First-principles data

YbMn2Sb2 (space group P-3m1) by hybrid DFT (HSE06) → computed Eg (direct) 1.65 eV
triclinic Mn2O10P3 (space group P-1) by hybrid DFT (HSE06) → computed Eg (direct) 2.56 eV
monoclinic As4Ge2Sr3 (space group P21/c) by r2SCAN+rVV10 → computed Eg (direct) 1.11 eV
monoclinic Cs3NpRb2S6 (space group C2/m) by hybrid DFT (HSE06) → computed Eg (direct) 1.88 eV, computed Eg (with SOC) 1.51 eV, computed minimum direct band gap with spin-orbit coupling 1.53 eV
trigonal CaIrO6Ti (space group P-31c) by hybrid DFT (HSE06) → computed Eg (direct) 2.04 eV
monoclinic C4N4PtTl2 (space group P21/c) by hybrid DFT (HSE06) → computed Eg (direct) 3.50 eV, computed Eg (with SOC) 3.15 eV, computed minimum direct band gap with spin-orbit coupling 3.22 eV
wurtzite cobalt(II) oxide by GW (G0W0@r2SCAN) → computed Eg (direct) 1.05 eV, computed Eg (with SOC) 1.04 eV, renormalisation factor Z at the valence-band maximum 0.64, quasiparticle renormalization factor Z at the CBM 0.78
trigonal AsHSrZn (space group P3m1) by hybrid DFT (HSE06) → computed Eg (direct) 2.13 eV, computed Eg (with SOC) 2.04 eV
Na7Al(CO3)2(HCO3)2F4 (space group P-1) by GW (G0W0@r2SCAN) → computed Eg (direct) 9.20 eV, renormalisation factor Z at the valence-band maximum 0.82, quasiparticle renormalization factor Z at the CBM 0.89
monoclinic N2Nd4Se3 (space group C2/c) by hybrid DFT (HSE06) (remark: 4f levels left out) → computed Eg (direct) 2.17 eV
C16H24O6 (space group P-1) by hybrid DFT (HSE06) → computed Eg (direct) 4.57 eV, computed Eg (with SOC) 4.32 eV
monoclinic CrO6TiY (space group Cc) by r2SCAN+U → computed Eg (direct) 0.83 eV
trigonal Br9Cr2Cs3Sr (space group P-3m1) by hybrid DFT (HSE06) → computed Eg (direct) 1.55 eV
TlBaScF6 (space group P312) by hybrid DFT (HSE06) → computed Eg (direct) 5.74 eV, computed Eg (with SOC) 5.42 eV, computed minimum direct band gap with spin-orbit coupling 5.57 eV
orthorhombic Sr2Si (space group Pnma) by GW (G0W0@r2SCAN) → computed Eg (direct) 0.93 eV, renormalisation factor Z at the valence-band maximum 0.71, quasiparticle renormalization factor Z at the CBM 0.74, computed Eg (with SOC) 0.94 eV, computed minimum direct band gap with spin-orbit coupling 0.94 eV
CdBr2·2H2O (space group C2/m) by hybrid DFT (HSE06) → computed Eg (direct) 4.34 eV, computed Eg (with SOC) 4.29 eV